Calculated properties

crystal & symmetry & system & method & electronic DOS in a window of about ±0.4 eV centered on the Fermi energy [states/eV per atom] \\
\hline
ordered W$_{0.5}$Mo$_{0.5}$Ru$_2$Ir & Amm2 & neutral Ru$_\text{Ir}$, cell size N$_{atoms}$ = 32 & DFT (PBEsol) & 0.744 \\